Computed values

compound & space group & case & theory & remark & result \\
\hline
vacancy-compensated Yb-doped Pca2₁ ZrO2, Yb on 18.8% of cation sites and vacancies on 4.69% of O sites & - & stress-free, one quasi-random Zr26Yb6O61 cell & DFT (LDA) & not checked against measurements; the polar phase is strongly distorted & Hill bulk modulus 210 GPa; Hill shear modulus 86 GPa \\
the gas-phase reaction AlCl2(dmp) → AlCl2 + dmp & - & dmp: 3-dimethylaminopropyl & PBE0-D3(BJ) & not checked against measurements & bond dissociation enthalpy at 298 K 449.9 kJ/mol; reaction entropy at 298 K and 1 bar 220 J/(mol K) \\
amorphous In-Ga-Zn oxide (In:Ga:Zn = 1:1:2) & - & O atom (bonded to 2 Ga and 1 Zn; 2.78 Å from the defect) at interstitial H (charge +1; as a hydroxyl; nearest metals Ga at 2.4 Å, Zn at 2.5 Å, Ga at 3.2 Å, In at 3.3 Å and In at 3.6 Å) & DFT-r2SCAN & not checked against measurements; a learned potential made the glass; without the cell's charged background, about 0.2 eV higher per unit of positive charge; with the core hole its sign may differ & initial-state O 1s binding-energy shift (relative to its element's mean in the defect-free film) 0.24 eV; initial-state O 1s binding-energy shift (relative to the same atom without the defect) 0.09 eV \\
zinc blende Al0.67Sc0.33N doped with 8.33% Lu on the cation sites & - & stress-free, one quasi-random Al28Sc16Lu4N48 cell & HSE06 on r²SCAN+rVV10 geometries & this method missed its lab check & calculated band gap (counting any defect levels) 3.78 eV \\
InGaZnO4 (indium gallium zinc oxide) & P2/m & Se dopant on an O site, with its cations ordered, on the O site with 1 Ga + 3 In neighbours at a mean 2.15 Å, net spin 0 μB at charge +6 and 1 μB at charge +5, in a metastable form at charge +6 & DD-r²SCAN & it has rearranged away from the named sites; the same atoms are lower as another defect; a lower electronic state was found; one charge is never the lowest (negative U); an unsure charge correction; such values missed their lab check & relaxation energy (charge +6, from the geometry of charge +5) 2.82 eV \\
protolytic ligand substitution of TiCl4(g) with HN(CH3)2(g) that produces Ti(N(CH3)2)Cl3(g) and releases HCl(g) & - & - & CCSD(T)//ωB97X-D3(BJ) & the same calculation in ωB97M-V missed its lab check on transition metals' reaction enthalpies & reaction enthalpy at 298 K 18.0 kJ/mol \\
bare α-Al2O3(0001) & - & ordered monolayer of the thiol C11H22S (R-SH → RS* + H*, R = undec-10-enyl, H* on a surface anion), 2.56 molecules per nm², 1 per cell & rev-vdW-DF2 & this kind of calculation missed its lab check; such tilts were far too large & tilt of the tails from the surface normal 63 degrees \\
amorphous Si3N4 with 4.3 NH2 and 4.3 NH per 100 Å² of surface & - & reaction N-H* + Ru(EtCp)2 → N-Ru(EtCp)* + EtCpH (Ru(EtCp)2 = bis(ethylcyclopentadienyl)ruthenium) at a full inhibitor layer of 2,2,6,6-tetramethyl-3,5-heptanedione (enol) (bound by Hthd + NH2* → C11H19O2* + NH3; 1.7 per nm²), less one molecule per cell,, 1.16 nm² cell & optB88-vdW//r²SCAN+rVV10 & not checked against measurements; its edge-sharing tetrahedra may be unusually reactive; one patch of a glass that a learned potential made; the reference layer relaxed to a lower form; the slab has a lower form & transition-state energy (relative to the separated reactants) 1.09 eV; shift of the transition-state energy by the inhibitor (inhibited less uninhibited surface, each at its best site) -0.20 eV; reaction energy (from the separated reactants to the adsorbed products) 0.36 eV; reaction energy (from the separated reactants to the separated products) 2.21 eV \\
Pd–Sn pair (neutral atoms, isolated) & - & lowest electronic state found, relative to the separate atoms & scalar-relativistic ωB97M-V & not checked against measurements & interaction energy (0.35 Å apart) 8813.5 eV; interaction energy (0.4 Å apart) 6077.5 eV; interaction energy (0.45 Å apart) 4389.1 eV; interaction energy (0.5 Å apart) 3267.9 eV; interaction energy (0.6 Å apart) 1863.8 eV; interaction energy (0.7 Å apart) 1067.5 eV \\
wurtzite GaN with Dy on 25% of the cation sites & - & stress-free, one quasi-random Ga36Dy12N48 cell & r²SCAN+rVV10 & not checked against measurements & lattice constant a 3.339 Å; lattice constant c 5.281 Å \\
isolated W adatom on a pseudomorphic Au monolayer on Ru(0001) & - & - & RPBE & the same calculation in r2SCAN+rVV10 missed its lab check on metal adatoms; a lower site may have been missed; the adatom is metastable, as it's lower once it enters or rearranges the surface; functionals disagree on its spin; the added element's arrangement is assumed & adsorption energy from the free atom (negative if bound) -2.749 eV \\
gaseous PH(OH) & - & name: hydrido(hydroxo)phosphorus & ωB97X-D3(BJ) & - & zero-point energy 0.597 eV \\
SiClOC(CH3)(CHC(CH3)(O)) adsorbed on Ni/Si-terminated NiSi(111) & - & - & rev-vdW-DF2 & this method missed its lab check & formation energy (against CH4(g), H2O(g), SiH4(g), HCl(g) and H2(g)) 1.71 eV \\
wurtzite AlN with Mg on 8.33% of the cation sites and Si on 8.33% of the cation sites & - & (0001) film at +3% biaxial strain, one quasi-random Al40Mg4Si4N48 cell & r²SCAN+rVV10 & - & mean Bader charge of Al 2.50 e; mean Bader charge of Mg 1.70 e; mean Bader charge of Si 3.12 e; mean Bader charge of N -2.48 e \\
shorted FeCAP made of (001)-oriented Pca21 Hf0.5Zr0.5O2 and (111)-oriented, titanium-terminated TiN electrodes & - & 8 cation planes thick, ordered alloy, rock-salt TiN strained to fit the film, abrupt single-domain model, polarization counted from cubic fluorite, with 1/2 N added for each outermost cation at its top interface, polarized toward the top interface & PBEsol with a finer k-mesh on r²SCAN+rVV10 geometries & not checked against measurements; the reference film became distorted at an interface; includes any change in the interface's reconstruction & energy change from the stoichiometric interface (relative to N2 at 0 K, uncorrected) -3.50 eV per N added \\
the gas-phase reaction WCl5(OH) → WCl4(OH) + Cl & - & - & r²SCAN-D4//PBE0-D3(BJ) & - & bond dissociation enthalpy at 298 K 238.5 kJ/mol \\